Calculated properties

formula	system	theory	remark	result
reaction in which two HF molecules split the Si–C bond of Si(OH)F2–CH3 (a cluster model of a low-dielectric-constant organosilicate) in water	3 additional explicit water molecules, 1 M preassociated etchant, associative pathway	PBE0-D3(BJ)/SMD//B3LYP-D4	this method missed its lab check	free energy of the pre-reaction complex with respect to the isolated reactants at 25 °C 24.4 kJ/mol; free energy ΔG of the reaction intermediate referenced to infinitely separated reactants (adduct, 25 °C) 58.8 kJ/mol; Gibbs free energy of TS2 (Si–C bond cleavage with 3 H transfers) relative to the separated reactants at 25 °C 150.0 kJ/mol; free energy of the product complex with respect to the isolated reactants at 25 °C -77.8 kJ/mol
aqueous cleavage of the Si-H bond of SiH(NH2)2-H (a cluster model of hydrogen-rich nitride or polysilazane) by water	associative pathway in pure water, 3 extra explicit H2O	ωB97M-V/C-PCM//B3LYP-D4	this method missed its lab check	free energy of the pre-reaction complex with respect to the isolated reactants at 25 °C 19.6 kJ/mol; Gibbs free energy of the first transition state (Si-O bond formation and H transfer) relative to the separated reactants at 25 °C 76.4 kJ/mol; free-energy difference at 25 °C (first intermediate, an adduct, minus separated reactants) 59.0 kJ/mol; free energy of intermediate 2 (an adduct) with respect to the isolated reactants at 25 °C -8.4 kJ/mol; ΔG‡ of TS3 (step with 2 H transfers) with respect to the separated reactants at 25 °C 25.7 kJ/mol; relative Gibbs energy of intermediate 3 (adduct, 25 °C, separated reactants = 0) -16.8 kJ/mol
the aqueous cleavage of the Si-Si bond of Si(OH)3-SiH2PH2 (a cluster model of phosphorus-doped silicon) by HF	3 further explicit waters, etchant at 1 mol/L, associative path	ωB97M-V/SMD//B3LYP-D4	this method missed its lab check	free energy of the pre-reaction complex with respect to the isolated reactants at 25 °C 23.7 kJ/mol; activation free energy from the separated reactants to the first transition state (Si–F bond formation) at 25 °C 54.8 kJ/mol; free-energy difference at 25 °C (first intermediate, an adduct, minus separated reactants) 38.3 kJ/mol; ΔG(separated reactants → TS2) for Si–Si bond cleavage at 25 °C 76.0 kJ/mol; G(INT2) − G(separated reactants) at 25 °C (bond broken, new group on the center) 55.2 kJ/mol; G(TS3, H transfer) − G(isolated reactants) at 25 °C 55.5 kJ/mol
aqueous oxidation of the Si-As bond of SiH2(OH)-AsH2 (a cluster model of arsenic-doped silicon) by H2O2 with F⁻	multi-step oxidation pathway, 3 extra explicit waters, 1 mol L⁻¹ pre-associated etchant	PBE0-D3(BJ)/SMD//B3LYP-D4	this method missed its lab check	free energy of the pre-reaction complex with respect to the isolated reactants at 25 °C 6.4 kJ/mol; activation free energy from the separated reactants to the first transition state (Si–F bond formation) at 25 °C 45.0 kJ/mol; free-energy difference at 25 °C (first intermediate, an adduct, minus separated reactants) 17.3 kJ/mol; G_rel(TS2) at 25 °C (Si–As bond rupture, isolated reactants = 0) 23.3 kJ/mol; G(INT2) − G(separated reactants) at 25 °C (bond broken, new group on the center) 15.8 kJ/mol; Gibbs energy of the third transition state relative to the separated reactants (As-O forms, O-O breaks and 2 H transfers, 25 °C) 65.5 kJ/mol